We ran PBEsol on VCo4Ni3Si4 (space group Pm) and found that its DOS within ~0.4 eV of E_F is 0.818 states/eV per atom.

We ran PBEsol on B31 NiSi and found that its DOS within ~0.4 eV of E_F is 0.291 states/eV per atom.

When CsSnI2Br (space group P4/mmm) (+1.6% biaxial strain in the (001) plane) is calculated with PBE (remark: doubtful), the strain energy is 2.821 meV per atom.

We ran HSE06@PBE on Zn₂CdMgS₄ (space group Pm) (+1.5% biaxial strain in the (001) plane) and found that its calculated smallest direct gap is 2.852 eV.

We ran PBE on LiPF₆ (space group R3̄) (+3% biaxial strain in the (0001) plane, other dimensions held) and found that its mean NN distance is 1.693 Å, its smallest first-neighbour distance of phosphorus is 1.634 Å and its first-shell P bond distance (max.) is 1.634 Å.

We ran LDA on LiAgS (space group Cmcm) (+2% biaxial strain in the (010) plane, other dimensions held) and found that its calculated smallest direct gap is 1.977 eV.

When BiLi₂AsF₁₂ (space group P1̄) (+1.6% biaxial strain in the (001) plane) is calculated with PBE, the V/N is 15 Å^3/atom.

When ReSSe (space group R3m) is calculated with LDA, the DOS within ~0.2 eV of E_F is 0.673 states/eV per atom and the average Fermi velocity is 3.610 10⁵ m/s.

We ran r2SCAN on Sn₄Ir (space group Ccce) and found that its a-axis lattice constant is 6.346 Å, its b-axis length is 11.66 Å, its length of lattice vector c is 6.282 Å, its calculated density is 9.534 g/cm3, its mean NN distance is 2.761 Å and its smallest first-neighbour distance of iridium is 2.761 Å.

We ran LDA on Fe4Co3Pd (space group P4/mmm) (P4/mmm order with 50% unlike pairs) and found that its DOS within ~0.4 eV of E_F is 1.625 states/eV per atom, its spin polarization P close to the Fermi level is 20.03 %, its largest local spin magnetic moment μ_spin is 1.660 Bohr magnetons and its total energy with respect to the Im3̄m-ordered phase is -82.04 meV per atom.

We ran PBE+D3(BJ) on In4Te2SeS (space group P3m1) (P3m1 order with 12% unlike pairs) and found that its E_f is -0.4 eV per atom.

We ran HSE06@PBE on InAlGa₂Y₂N₆ (space group P1) and found that its calculated smallest direct gap is 3.279 eV.

When Al₃Ag (space group I4/mmm) is calculated with PET-MAD-S 1.6 (machine-learned potential), the V/N is 16 Å^3/atom.

We ran SevenNet-0 (machine-learned potential) on LaCo2B2 (space group I4/mmm) (+0.8% biaxial strain in the (001) plane) and found that its strain energy is 1.405 meV per atom and its direction-averaged in-plane stress σ_ip (positive for tension) is 2.082 GPa.

We ran r2SCAN on MoWO₆ (space group P4mm) (-0.8% biaxial strain in the (001) plane) and found that its calculated smallest direct gap is 0.492 eV.

When Fe2Co3Au3 (space group Pmmm) is calculated with PET-OMat-S (machine-learned potential) (remark: without LO-TO splitting), the maximum zone-center phonon frequency (no LO-TO splitting) is 232 1/cm.

When ScZn2Se3F (space group P-6m2) is calculated with PET-MAD-S 1.6 (machine-learned potential), the Voigt–Reuss–Hill shear modulus is 20.86 GPa, the E_Hill is 58.11 GPa, the second-order elastic constant C11 is 143.0 GPa, the second-order elastic constant C12 is 85.75 GPa, the second-order elastic constant C13 is 48.66 GPa and the second-order elastic constant C33 is 159.7 GPa.

When Zn₂SSe (space group P4̄m2) is calculated with Stillinger-Weber (force field), the total energy with respect to the R3m-ordered phase is -1.908 meV per atom.

When Ni₃CoGe₂Si₂ (space group Pm) (+2.25% biaxial strain in the (001) plane) is calculated with PET-OMat-S (machine-learned potential), the strain energy is 8.683 meV per atom and the direction-averaged in-plane stress σ_ip (positive for tension) is 4.579 GPa.

We ran r2SCAN on MnAu (space group Pm3̄m) (remark: not the ground state) and found that its calculated E_gap is 0.0 eV. Measurements on MnAu (phase not stated) find a band gap of 0 eV (metallic, no gap).

When MoTiNa₂O₆ (space group P4/mmm) is calculated with PET-MAD-S 1.6 (machine-learned potential), the bulk modulus is 175 GPa.

When TiZrS₄ (space group R3̄m) is calculated with PET-OMat-S (machine-learned potential), the E_f is -1.1 eV per atom.

We ran PBEsol on Sn2NCl (space group P-4m2) and found that its DOS within ~0.2 eV of E_F is 0.293 states/eV per atom and its average Fermi velocity is 4.187 10⁵ m/s.

We ran r2SCAN+D3(BJ) on W₄SSe₆Te (space group Cm) (-0.75% biaxial strain in the (100) plane) and found that its a-axis lattice constant is 27.05 Å, its b-axis length is 3.287 Å, its length of lattice vector c is 5.687 Å, its calculated density is 9.198 g/cm3, its mean NN distance is 2.510 Å and its smallest first-neighbour distance of tungsten is 2.402 Å.

We ran PBE on TiNiSi2 (space group P4/mmm) (+3% biaxial strain in the (001) plane) and found that its V/N is 13 Å^3/atom.

When AlCu₂Hf (space group P4mm) is calculated with PBE, the calculated E_gap is 0.0 eV.

When PbSn (space group F222) (+0.5% biaxial strain in the (100) plane) is calculated with PBEsol, the V/N is 29 Å^3/atom.

When MnBaF₆ (space group Cmme) is calculated with PBE+U, the E_f is -3.0 eV per atom.

We ran rev-vdW-DF2 on MoW₂Ta₂ (space group Fmm2) (-2.4% uniaxial strain along [001]) and found that its V/N is 16 Å^3/atom.

When zinc-blende CdS (-1% uniaxial strain along [001]) is calculated with PBE, the calculated E_gap is 1.1 eV. Experiment gives unstrained CdS (sphalerite, F-43m) a band gap of 2.42 eV (298 K).

When TaZr₂HfSi₄ (space group Pmmm) (at 3 GPa) is calculated with PBEsol, the first-shell Zr bond distance (max.) is 3.022 Å and the dilatation ΔV/V is -2.207 %.

We ran LDA on Cu₃Ni (space group Pm3̄m) (on the lattice of PtCu3) and found that its softest optical mode frequency at q = 0 (negative if unstable) is 149.8 1/cm.